r2SCAN+rVV10 predicts that a surface W atom (bonded to 2 O and 10 W, and to C of the adsorbate; 1.1 Å below the adsorbate-free surface's top heavy atom) beside the adsorbed product of the step AlMe3 → AlMe2* + Me* on (110) surface of tungsten with a 2×1 superstructure of oxygen in threefold hollows at half-monolayer coverage (coverage 0.88 per nm²) (remark: the product may have lower forms) has a minimum bond distance r_min(W–O) of 2.06 Å, a longest W–O bond length of 2.11 Å, a minimum W–W bond length of 2.64 Å, a longest W–W bond of 3.17 Å and a bond length between surface W and adsorbate C of 2.48 Å.